First-principles data

1. CaNbO2N (Cc): r2SCAN+rVV10 mean atomic volume 12.5 Å³/atom
2. Ca2InH2 (I4/mmm): PBEsol mean atomic volume 18.9 Å³/atom
3. Re3C (P6_3/mmc): r2SCAN mean atomic volume 12.4 Å³/atom
4. Ti2WS8 (Pm): r2SCAN+rVV10 mean atomic volume 19.1 Å³/atom